DFT results

## amorphous multicomponent oxide with In, Ga and Zn cations in a mole ratio of 2:1:1, Zn atom (bonded to 4 O; 3.82 Å from the defect) at interstitial H (charge -1; as H on metal; nearest metals Zn at 1.6 Å, In at 2.1 Å, Ga at 2.7 Å, Zn at 2.8 Å and In at 3.2 Å)
HSE06 on r2SCAN geometries results
remark: such values missed their lab check; a learned potential made the glass; usually not the lowest form at this charge
quadrupole coupling C_Q of ⁶⁷Zn: 36.3 MHz

## amorphous In-Ga-Zn oxide (In:Ga:Zn = 4:2:3), Zn atom (bonded to 4 O at 1.89 to 2.06 Å), defect-free, quenched sample 1
HSE06 on r2SCAN geometries results
remark: such values missed their lab check; a learned potential made the glass
quadrupole coupling C_Q of ⁶⁷Zn: 24.8 MHz

## amorphous multicomponent oxide with In, Ga and Zn cations in a mole ratio of 1:2:1, Zn atom (bonded to 4 O at 1.93 to 2.35 Å), defect-free quenched configuration #1
LAK on r2SCAN geometries results
remark: such values missed their lab check; a learned potential made the glass
quadrupole coupling C_Q of ⁶⁷Zn: 38.9 MHz

## InGaZnO4 quenched into the amorphous state at 270 K ps⁻¹, Zn atom (bonded to 5 O; 3.97 Å from the defect) at an O vacancy (charge 0; the missing O was bonded to 2 In and 1 Ga; nearest metals In at 1.7 Å, In at 2.1 Å, Ga at 2.4 Å, Ga at 3.1 Å and Ga at 3.4 Å)
r²SCAN results
remark: such values missed their lab check; a learned potential made the glass; the structure isn't a minimum in HSE06
quadrupole coupling C_Q of ⁶⁷Zn: -14.4 MHz
field-gradient asymmetry η: 0.56

## gallium zinc oxide (amorphous, 1 Ga per 1 Zn), Zn atom (bonded to 4 O at 1.93 to 2.04 Å), defect-free quenched configuration #2
r²SCAN results
remark: such values missed their lab check; a learned potential made the glass
quadrupole coupling C_Q of ⁶⁷Zn: 13.2 MHz
field-gradient asymmetry η: 0.40

## amorphous In-Ga-Zn oxide (In:Ga:Zn = 1:1:4), Zn atom (bonded to 4 O; 3.59 Å from the defect) at an O vacancy holding two H (charge 0; as two H on metals; the missing O was bonded to 4 Zn; nearest metals Zn at 1.9 Å, Zn at 2.0 Å, Zn at 2.1 Å, Zn at 2.1 Å and Zn at 3.7 Å)
HSE06 on r2SCAN geometries results
remark: such values missed their lab check; a learned potential made the glass; includes a lasting rearrangement of the glass
quadrupole coupling C_Q of ⁶⁷Zn: 16.5 MHz

## amorphous multicomponent oxide with In, Ga and Zn cations in a mole ratio of 1:1:2, Zn atom (bonded to 4 O; 3.12 Å from the defect) at an O vacancy holding one H (charge -1; as H on metal; the missing O was bonded to 1 In, 1 Ga and 2 Zn; nearest metals In at 1.7 Å, In at 2.1 Å, Zn at 2.2 Å, Ga at 2.7 Å and Zn at 3.2 Å)
HSE06 on r2SCAN geometries results
remark: such values missed their lab check; a learned potential made the glass; metals trap two of the electrons, and in HSE06 such forms are almost never as stable as charge +1; includes a lasting rearrangement of the glass
quadrupole coupling C_Q of ⁶⁷Zn: -16.6 MHz

## amorphous multicomponent oxide with In, Ga and Zn cations in a mole ratio of 3:1:2, Zn atom (bonded to 4 O; to 5 O without the defect; 2.66 Å from the defect) at an O vacancy holding one H (charge -1; as H on metal; the missing O was bonded to 2 In and 2 Zn; nearest metals In at 1.3 Å, In at 1.7 Å, In at 2.8 Å, Zn at 3.8 Å and Ga at 3.8 Å)
HSE06 on r2SCAN geometries results
remark: such values missed their lab check; a learned potential made the glass; metals trap two of the electrons, and in HSE06 such forms are almost never as stable as charge +1
quadrupole coupling C_Q of ⁶⁷Zn: -15.3 MHz

## amorphous In-Zn oxide (In:Zn = 1:2), Zn atom (bonded to 4 O; 3.92 Å from the defect) at interstitial H (charge -1; as H on metal; nearest metals Zn at 1.7 Å, Zn at 1.8 Å, In at 2.1 Å, Zn at 3.1 Å and Zn at 3.7 Å)
r²SCAN results
remark: such values missed their lab check; a learned potential made the glass; usually not the lowest form at this charge
quadrupole coupling C_Q of ⁶⁷Zn: -11.4 MHz
field-gradient asymmetry η: 0.64

## indium zinc oxide (amorphous, 1 In per 5 Zn), Zn atom (with a share of the trapped electrons; neighbours O at 1.90 and 2.08 Å; nearest metal Zn at 2.73 Å; 2.59 Å from the defect) at an O vacancy holding one H (charge -1; as H on metal; the missing O was bonded to 4 Zn; nearest metals Zn at 1.8 Å, Zn at 1.9 Å, Zn at 2.4 Å, Zn at 2.6 Å and Zn at 3.2 Å)
HSE06 on r2SCAN geometries results
remark: such values missed their lab check; a learned potential made the glass; it may ionize in a larger cell; metals trap two of the electrons, and in HSE06 such forms are almost never as stable as charge +1; the sign means little, as η is near 1
quadrupole coupling C_Q of ⁶⁷Zn: 37.4 MHz
field-gradient asymmetry η: 0.91

## indium zinc oxide (amorphous, 1 In per 3 Zn), Zn atom (bonded to 4 O; 3.29 Å from the defect) at interstitial H (charge -1; as H on metal; nearest metals Zn at 1.7 Å, Zn at 1.8 Å, In at 2.7 Å, Zn at 2.7 Å and Zn at 2.9 Å)
HSE06 on r2SCAN geometries results
remark: such values missed their lab check; a learned potential made the glass; usually not the lowest form at this charge
quadrupole coupling C_Q of ⁶⁷Zn: -16.9 MHz

## amorphous multicomponent oxide with In, Ga and Zn cations in a mole ratio of 1:3:6, Zn atom (bonded to 4 O at 1.94 to 2.06 Å), defect-free quenched configuration #1
HSE06 on r2SCAN geometries results
remark: such values missed their lab check; a learned potential made the glass
quadrupole coupling C_Q of ⁶⁷Zn: -19.6 MHz

## amorphous multicomponent oxide with In, Ga and Zn cations in a mole ratio of 2:1:2, Zn atom (bonded to 4 O; 3.75 Å from the defect) at an O vacancy (charge 0; the missing O was bonded to 1 In, 1 Ga and 1 Zn; nearest metals Zn at 1.7 Å, In at 1.8 Å, Ga at 2.4 Å, Zn at 2.9 Å and In at 3.2 Å)
LAK on r2SCAN geometries results
remark: such values missed their lab check; a learned potential made the glass
quadrupole coupling C_Q of ⁶⁷Zn: -17.6 MHz

## amorphous multicomponent oxide with In, Ga and Zn cations in a mole ratio of 1:4:1, Zn atom (bonded to 4 O; 2.98 Å from the defect) at an O vacancy (charge 0; the missing O was bonded to 1 In and 1 Ga; nearest metals Ga at 1.6 Å, In at 1.7 Å, Ga at 2.8 Å, Zn at 3.0 Å and Ga at 3.7 Å)
r²SCAN results
remark: such values missed their lab check; a learned potential made the glass
quadrupole coupling C_Q of ⁶⁷Zn: 14.4 MHz
field-gradient asymmetry η: 0.82

## amorphous multicomponent oxide with In, Ga and Zn cations in a mole ratio of 5:1:6, Zn atom (bonded to 6 O; to 5 O without the defect; 4.00 Å from the defect) at an O vacancy (charge +2; the missing O was bonded to 2 In and 2 Zn; nearest metals Zn at 1.9 Å, In at 2.2 Å, In at 2.3 Å, Zn at 2.6 Å and Ga at 3.2 Å)
LAK on r2SCAN geometries results
remark: such values missed their lab check; a learned potential made the glass
quadrupole coupling C_Q of ⁶⁷Zn: -23.0 MHz

## amorphous multicomponent oxide with In, Ga and Zn cations in a mole ratio of 10:1:1, Zn atom (neighbours O at 1.96, 2.04, 2.07, 2.07 and 2.39 Å; nearest metal In at 2.97 Å; 2.18 Å from the defect) at interstitial H (charge +1; as a hydroxyl; nearest metals Zn at 2.2 Å, In at 2.5 Å, In at 2.6 Å, In at 2.7 Å and In at 2.9 Å)
r²SCAN results
remark: such values missed their lab check; a learned potential made the glass
quadrupole coupling C_Q of ⁶⁷Zn: -15.7 MHz
field-gradient asymmetry η: 0.25

## amorphous In-Ga-Zn oxide (In:Ga:Zn = 3:1:1), Zn atom (bonded to 4 O; 3.44 Å from the defect) at an O vacancy (charge +2; the missing O was bonded to 2 In and 2 Zn; nearest metals In at 2.0 Å, Zn at 2.3 Å, Zn at 2.3 Å, In at 3.0 Å and Zn at 3.4 Å)
HSE06 on r2SCAN geometries results
remark: such values missed their lab check; a learned potential made the glass; includes a lasting rearrangement of the glass
quadrupole coupling C_Q of ⁶⁷Zn: 16.3 MHz

## amorphous multicomponent oxide with In, Ga and Zn cations in a mole ratio of 1:3:2, Zn atom (bonded to 4 O; to 5 O without the defect; 2.32 Å from the defect) at an O vacancy holding one H (charge -1; as H on metal; the missing O was bonded to 1 In, 1 Ga and 2 Zn; nearest metals Zn at 1.4 Å, Ga at 1.6 Å, Zn at 2.3 Å, In at 2.4 Å and Ga at 3.4 Å)
r²SCAN results
remark: such values missed their lab check; a learned potential made the glass; it may ionize in a larger cell; metals trap two of the electrons, and in HSE06 such forms are almost never as stable as charge +1
quadrupole coupling C_Q of ⁶⁷Zn: 27.8 MHz
field-gradient asymmetry η: 0.78

## gallium zinc oxide (amorphous, 1 Ga per 5 Zn), Zn atom (bonded to 3 O and 1 H; to 4 O without the defect; 1.74 Å from the defect) at an O vacancy holding one H (charge -1; as H on metal; the missing O was bonded to 1 Ga and 2 Zn; nearest metals Zn at 1.8 Å, Zn at 2.1 Å, Zn at 2.7 Å, Zn at 2.7 Å and Ga at 2.9 Å)
HSE06 on r2SCAN geometries results
remark: such values missed their lab check; a learned potential made the glass; metals trap two of the electrons, and in HSE06 such forms are almost never as stable as charge +1
quadrupole coupling C_Q of ⁶⁷Zn: -23.8 MHz

## indium zinc oxide (amorphous, 1 In per 1 Zn), Zn atom (bonded to 4 O; 2.29 Å from the defect) at interstitial H (charge -1; as H on metal; nearest metals In at 1.8 Å, Zn at 2.3 Å, Zn at 2.7 Å, Zn at 2.9 Å and Zn at 3.0 Å)
r²SCAN results
remark: such values missed their lab check; a learned potential made the glass; usually not the lowest form at this charge; includes a lasting rearrangement of the glass
quadrupole coupling C_Q of ⁶⁷Zn: 30.0 MHz
field-gradient asymmetry η: 0.69

## gallium zinc oxide (amorphous, 2 Ga per 1 Zn), Zn atom (bonded to 5 O; 3.44 Å from the defect) at an O vacancy holding one H (charge -1; as H on metal; the missing O was bonded to 3 Ga; nearest metals Ga at 1.8 Å, Ga at 2.4 Å, Ga at 2.5 Å, Ga at 2.6 Å and Zn at 3.0 Å)
r²SCAN results
remark: such values missed their lab check; a learned potential made the glass; metals trap two of the electrons, and in HSE06 such forms are almost never as stable as charge +1
quadrupole coupling C_Q of ⁶⁷Zn: 27.6 MHz
field-gradient asymmetry η: 0.10